crystal, case, functional, remark, shift of the vacuum level from the unmodified surface (against the potential deep in the slab) [eV]
hydroxylated m-ZrO2(001) (7.5 bridging OH nm⁻²) after exchange of 0.9 OH nm⁻² for Cl, lateral cell area of 1.07 nm², rev-vdW-DF2//r2SCAN+rVV10, -, 0.32
HF-loaded (5.7 per nm²) GaN(0001) with 75 % F coverage relative to top-layer Ga, lateral cell area of 1.05 nm², r2SCAN+rVV10, "a rebuilt layer, which a real surface needn't reach; the polar slab has an unscreened field", -0.52
"SrO-terminated tetragonal SrTiO3(001), initially clean, with 5.0 HF nm⁻² adsorbed", lateral cell area of 1.21 nm², HSE06//r2SCAN+rVV10, "a rebuilt layer, which a real surface needn't reach", 2.66
restructured amorphous SiO2 surface bearing free OH groups following uptake of 1.4 HF per nm², lateral cell area of 1.45 nm², RPBE//r2SCAN+rVV10, "a rebuilt layer, which a real surface needn't reach; one patch of a glass that a learned potential made", 0.07